Computed values

Compound	Symmetry	System	Functional	Remark	E_vac − E_F [eV]
MoVS4	-	chlorine-for-sulfur substitution (Cl(S)) (next to 2 Mo and 1 V) in a sheet, substituted fraction x = 1/24	DFT-HSE06	doubtful	5.9
Co2Ni7	P-31m	(11-20) surface, 6.4 Å film	DFT-HSE06	doubtful: the run may have ended in a false, metastable or unconverged electronic or spin state	4.1
Hf4TaN4 (001)	I4/m	6.8 Å thick	r2SCAN+SOC	-	3.0
FeRh3Al2	P4/mmm	(101) surface, 11.2 Å film	DFT-r2SCAN	-	4.1
Y3Ru2Zn (110)	P4/mmm	9.6 Å thick	DFT (LDA)	-	3.2
VMo3Ga2C2 (11-20)	P3m1	7.5 Å thick	DFT-PBEsol	-	4.1
CaPdIn2 (001)	Cmcm	11.6 Å thick	DFT-r2SCAN	-	4.1
RhPt2Bi4 (001)	C2/m	12.1 Å thick	vdW-DF2	-	4.3
Pt2NiCu3	I41/amd	(001) surface, 5.5 Å film	DFT-PBEsol	-	5.4
RbMo3Se3 (0001)	P63/m	6.7 Å thick	r2SCAN+D3(BJ)-ATM	-	4.2
Pd2Ga2Al (10-10)	P-3m1	11.0 Å thick	DFT-PBEsol	-	4.7
RhNiCuGa	-	thin film exposing the (110) face, approximately 8 Å thick, with Au on the outermost Cu sites	DFT (LDA)	doubtful	5.4
Fe2Al (0001)	P-3m1	12.7 Å thick	DFT-PBEsol	-	3.9
SrScHfPt2	-	(100) film, about 9 Å thick	DFT-HSE06	doubtful: this k-mesh is coarse for a metal	3.4
Ag3In (0001)	P63/mmc	9.5 Å thick	SCAN+rVV10	-	4.6
CaHfIr (100)	P4/nmm	6.7 Å thick	TM	-	3.5
Li3OsO4 (010)	C2/m	7.2 Å thick	r2SCAN+D3(BJ)	not the ground state	4.9
MoO2	-	thin film exposing the (110) face, approximately 10 Å thick, with Se on the outermost O sites	optB88-vdW	-	5.0
Nb5W2	I4/mmm	(100) surface, 8.0 Å film	DFT-r2SCAN	-	3.7
Ce2Ru2Al	-	thin film exposing the (010) face, approximately 10 Å thick, with Lu on the outermost Ce sites	HSE12s	doubtful: the cells may differ in a second way, such as a distortion that only some of them made, so their differences needn't come from the stated change	3.1
Pt3Pd2Ga (010)	C2/m	8.4 Å thick	HISS	-	5.1
Hf2NiC	Cmcm	(110) surface, 9.8 Å film	DFT-HSE06	-	3.3
BaCo2N2 (101)	I4/mcm	5.0 Å thick	DFT-HSE06	-	3.2
IrCo2Ni (11-20)	P-6m2	6.5 Å thick	HSE03	-	4.3
ScNbC2 (11-20)	P63/mmc	8.0 Å thick	r2SCAN+rVV10	-	3.6
Ca2Pd4InSn (10-10)	P-3m1	3.9 Å thick	r2SCAN+SOC	-	3.3
AuAl (100)	Pnma	6.2 Å thick	DFT-HSE06	-	4.3
Ba4SbBiO (100)	I4mm	13.0 Å thick	DFT-PBEsol	-	2.6
BaAgBi	P-6m2	(11-20) surface, 9.7 Å film	vdW-DF2	-	3.6
MnPdTe4	-	thin film exposing the (010) face, film thickness ca. 8 Å, Miller–Bravais indices {11-20} in the hexagonal parent, Cd substitution at the outermost Mn positions	DFT-HSE06	doubtful	4.5
HfSn2S6	-	bismuth-for-tin substitution (Bi(Sn)) in a sheet, substituted fraction x = 1/8	DFT-PBEsol	-	6.6
Mg3RhCu2	-	thin film exposing the (110) face, approximately 9 Å thick, with In on the outermost Mg sites	WC	-	4.4